PBEsol predicts that Fe<sub>4</sub>CoPd [No. 6] has an avg. NN distance at the Pd site (8 neighbors) of 2.582 angstrom.